Task: estimate the r²SCAN result for HfTaC2 (P4/nmm).
Answer: formation energy -1.0 eV/atom